Calculated properties

orthorhombic MoPa2PbO8 (space group Cmmm) was studied in DFT (r2SCAN), where its energy above the convex hull equals 168 meV atom⁻¹, its cohesive energy per atom equals 6.51 eV atom⁻¹, its ρ equals 8.26 g/cc and its formation energy per atom including spin-orbit coupling equals -2.835 eV atom⁻¹.
monoclinic TiTeSe (space group C2/m) was studied in r2SCAN+rVV10, where its Ti 3d projected DOS at the Fermi level (states/eV per Ti atom) equals 0.57, its Te 5s projected DOS at the Fermi level (states/eV per Te atom) equals 0.005, its Te 5p projected DOS at the Fermi level (states/eV per Te atom) equals 0.11 and its Se 4p projected DOS at the Fermi level (states/eV per Se atom) equals 0.075.
Within DFT (r2SCAN), tetragonal PtPdRh2 (space group P4mm) is found to have a Rh 4d projected DOS at the Fermi level (states/eV per Rh atom) of 1.75, a Pd 4d projected DOS at the Fermi level (states/eV per Pd atom) of 1.36 and a Pt 5d projected DOS at the Fermi level (states/eV per Pt atom) of 0.91.
Within DFT (r2SCAN), monoclinic Ag2PdBa4 (space group C2/m) is found to have a modulus of rigidity of 9.5 GPa, a Young's modulus of elasticity of 24.3 GPa, a negative ratio of transverse to axial strain of 0.28, a ρ of 5.11 g/cc, a hydrostatic bulk modulus of 17.0 GPa and a universal anisotropy index (5G_V/G_R + K_V/K_R − 6) of 1.2.
monoclinic Au3RhMg6 (space group P21/m) was studied in DFT (r2SCAN), where its volume equals 17.5 Å3/atom.
tetragonal In2NiMg2 (space group I41/amd) was studied in DFT (r2SCAN), where its ħω_p (intraband, unscreened) equals 6.78 eV, its ħω of the lowest plasmon equals 11.71 eV, its localised surface plasmon Q factor (−ε_1/ε_2) for 633 nm light equals 0.63, its opaque-surface solar absorptance α_sol equals 25 %, its T_lum (film thickness 10 nm) equals 22 % and its spectral width of the hyperbolic regime equals 0.00 eV.
Within r2SCAN+rVV10, triclinic GaCuI2Br2 (space group P1) is found to have an energy above the convex hull of 6 meV atom⁻¹, a cohesive energy per atom of 2.77 eV atom⁻¹, a ρ of 4.76 g/cc and a formation energy per atom including spin-orbit coupling of -0.588 eV atom⁻¹.
Within DFT (r2SCAN), tetragonal Hf2CoN2 (space group I4/mmm) is found to have a modulus of the Co atomic spin moment with SO coupling of 1.02 μ_B and a net spin magnetisation including spin-orbit coupling of 0.80 μB per formula unit.
Within DFT (r2SCAN), trigonal Cu2Mn2Ca3As4 (space group P-3m1) is found to have a Cu–As nearest-neighbor distance of 2.41 Å, a Mn–As nearest-neighbor distance of 2.52 Å and a Ca–As nearest-neighbor distance of 3.02 Å.
Within DFT (r2SCAN), rhombohedral Al2IrSr2 (space group R-3m) is found to have a saturation magnetization of 0.038 T and a P(E_F) of 31 %.
Within DFT (r2SCAN), monoclinic Sn3Au2Ca (space group C2/m) is found to have a calculated SOC-corrected band gap of 0.00 eV.
hexagonal AlY3 (space group P63/mmc) was studied in DFT (r2SCAN), where its volume equals 27.6 Å3/atom.
Within r2SCAN+rVV10, C16H17NO (space group P21) is found to have an E_form of -0.06 eV atom⁻¹.
Within DFT (r2SCAN), tetragonal MnSr2Ge2OS6 (space group P-421m) is found to have an average atomic basin volume of strontium from Bader analysis of 19.1 Å3, an average atomic basin volume of manganese from Bader analysis of 13.6 Å3, an average atomic basin volume of germanium from Bader analysis of 12.2 Å3, an average atomic basin volume of oxygen from Bader analysis of 15.8 Å3 and an average atomic basin volume of sulfur from Bader analysis of 31.6 Å3.
Within DFT (r2SCAN), Sc2TaN3 (space group Pnma) is found to have a ħω_p (intraband, unscreened) of 5.88 eV, a lowest bare plasma energy over all polarisations of 4.54 eV, a ħω of the lowest plasmon of 2.58 eV, an extent of the optically clear region above the plasmon energy of 0.25 eV, a localised surface plasmon Q factor (−ε_1/ε_2) for 633 nm light of 3.2 and an opaque-surface solar absorptance α_sol of 27 %.
tetragonal Zn3AgCa2Ge4 (space group P-4m2) was studied in DFT (r2SCAN), where its imaginary part of the dielectric constant due to interband transitions at 0.5 eV equals 74, its imaginary part of the dielectric constant due to interband transitions at 0.75 eV equals 33, its imaginary part of the dielectric constant due to interband transitions at 1 eV equals 20, its imaginary part of the dielectric constant due to interband transitions at 1.25 eV equals 16, its imaginary part of the dielectric constant due to interband transitions at 1.5 eV equals 11 and its imaginary part of the dielectric constant due to interband transitions at 2 eV equals 19.
Within DFT (r2SCAN), tetragonal GaZnPdRh (space group P4mm) is found to have a volume of 13.8 Å3/atom.
ErYO2(OH)2 (space group Pm) was studied in DFT (r2SCAN), where its energy separation ΔE to the next valence band equals 0.37 eV.
rhombohedral GaFe12Si3 (space group R-3m) was studied in DFT (r2SCAN), where its net magnetization equals 1.71 μB per atom.
triclinic C12H8ClN3OS (space group P-1) was studied in r2SCAN+rVV10 shifted to the HSE06 gap, where its principal index of refraction at λ = 589 nm with vibration direction 28° from c equals 1.69, its refractive index at 589 nm for light polarized at 52° to a equals 1.98 and its n (λ = 589 nm, E at 25° to b) equals 2.05.
Within DFT (r2SCAN), HfPt5Au2 (space group I4/mmm) is found to have an average atomic basin volume of hafnium from Bader analysis of 11.2 Å3, an average atomic basin volume of platinum from Bader analysis of 17.1 Å3 and an average atomic basin volume of gold from Bader analysis of 16.7 Å3.
Within hybrid DFT (HSE06), GeAs4Se8 (space group F-43m) is found to have a calculated band-gap energy of 0.89 eV.
Within DFT (r2SCAN), tetragonal FeNdSi (space group P4/nmm) is found to have an intraband plasma frequency of 1.94 eV, a root mean square (RMS) electron velocity on the Fermi surface of 2.07 ×10⁵ m/s, a ρλ of 31.0 ×10⁻¹⁶ Ω m², a lowest plasma frequency ω_p of 1.78 eV, a plasma frequency along the direction where it is highest of 2.21 eV and a ρλ along the most favorable axis of 25.0 ×10⁻¹⁶ Ω m².
Within r2SCAN+rVV10, rhombohedral GaSiSe (space group R-3m) is found to have a mean energy of the filled selenium 4p states measured from the valence band edge of -3.46 eV.